Within optB86b-vdW+U, a neutral Nb-on-Hf antisite (site 1 of 2) in TiHf2NbO8 (Cmm2) (24-atom cell) is found to have a N(E) within ~0.4 eV of EF of 0.254 states/eV per atom, a spin polarization near the Fermi level of 42.45 %, a total spin moment per cell of 1.012 μ_B and a maximum local spin moment of 0.467 μ_B.